{"formula": "dication [TiO(C2H4O2)2(H2O)3]²⁺ in water", "case": "distorted octahedral, singlet, ligand bound by 2 carboxyl O, protonated at carboxyl O ×2; ligand, in any protonation state: acetate", "xc": "ωB97M-V/SMD//B3LYP-D4 with no outer waters", "minimum Wiberg bond order between Ti and a carboxyl O of the ligand": 0.41, "highest Ti–O(carboxyl) Wiberg bond order": 0.43, "WBI for the terminal Ti–oxo bond": 2.10, "lowest Ti–O(H2O) WBI": 0.11, "max Wiberg BO for Ti–aqua bonds": 0.40}
{"formula": "substrate-free HfO2 film 6 cation layers thick, cut parallel to the (001) plane of the monoclinic P21/c crystal", "case": "2×1 cell, bare, 2 Lu_Hf + 1 V_O per 53 Å² cell, dopants in the second cation layer", "xc": "one-shot HSE06 on r2SCAN+rVV10 orbitals and geometries", "remark": "not checked against measurements; includes a move of the O vacancy to the surface", "E_sol(Lu), bixbyite Lu2O3 consumed, monoclinic HfO2 released [eV per Lu]": 0.287}